Calculated properties

Task: estimate the PBEsol result for Mn2CuAuIn8 [P422] (remark: not the ground state).
Answer: net magnetic moment μ 0.51 μB per atom

Q: What does rev-vdW-DF2 give for a 2D sheet of rhombohedral CrSiTe3 [R-3] (thickness 1 layer)?
A: The E_f is -0.05 eV/atom.

Q: What does PBE0@PBE give for the (010) surface of AlTaO4 [Pbcn] (5.6 Å film)?
A: The theoretical minimum vertical band gap is 7.070 eV.

Q: What does revPBE give for the (100) surface of GaPSe4 [I-4] (6.0 Å film) (remark: doubtful: it includes the strain energy of another functional's geometry)?
A: The surface energy σ is 0.27 J/m^2.

Q: What does r2SCAN give for FeB2 [Pnma]?
A: The theoretical minimum vertical band gap is 0.784 eV.

Q: What does PBE+D3(BJ) give for orthorhombic Ag6LiInS4 [I222]?
A: The me* is 1.23 m₀.

Q: What does MACE-MPA-0 (machine-learned potential) give for tetragonal InSn3 [I4/mmm] (remark: doubtful: it relaxed to a cell whose proportions differ from the given one's by over 8%)?
A: The V/N is 27.5 Å³/atom.

Q: What does PET-MAD-S 1.6 (machine-learned potential) give for a neutral B interstitial in Ti8C5 [R-3m] (26-atom cell, Ti-rich)?
A: The formation enthalpy is -0.61 eV.

Q: What does r²SCAN+D3(BJ) give for a neutral Te antisite on the In site in rhombohedral InSbTe3 [R3m] (35 atoms/cell) (remark: doubtful)?
A: The mean density of states in a window of roughly ±0.4 eV centred on EF is 0.233 states/eV per atom.

Task: estimate the MACE-MPA-0 (machine-learned potential) result for Ag incorporated on the Zn sublattice in cubic ordered Mg0.75Zn0.25O [Pm-3m] (1/4 substitution).
Answer: substitutional energy 3.00 eV

Task: estimate the WC result for Zr3CN2 [Fmmm].
Answer: mean density of states in a window of roughly ±0.4 eV centred on EF 0.259 states/eV per atom

Q: What does rev-vdW-DF2 give for Sn3PtSe8 [C2/m]?
A: The a-axis lattice constant is 11.77 Å, the b is 7.669 Å, the c-axis lattice parameter is 6.649 Å, the density is 6.546 g cm⁻³, the average nearest-neighbor distance ⟨dNN⟩ is 2.617 Å and the interaxial angle β in the conventional cell is 90.08 degrees.